crystal  symmetry  theory  static dielectric constant for point-charge screening
Ga2SeS  P-3m1  r²SCAN+rVV10  8.3
tetragonal MgHgGe<sub>2</sub>P<sub>4</sub>  I-4, #82  r²SCAN+rVV10  13.4
orthorhombic ZnSiAs<sub>2</sub>  C222, #21  DFT (r2SCAN)  12.7
monoclinic ordered As<sub>2</sub>Te<sub>0.5</sub>Se<sub>2.5</sub>  Cm, #8  r²SCAN+rVV10  51.0
tetragonal LiMg<sub>4</sub>S<sub>4</sub>Cl  I4/mmm, #139  r²SCAN+rVV10  13.2
PbSiC2  P3m1  DFT (r2SCAN)  14.2
orthorhombic ZnGaSbTe  Pmn2<sub>1</sub>, #31  r²SCAN+rVV10  12.9
Cu$_2$MgSSiTe$_3$  Cm  r²SCAN+rVV10  10.4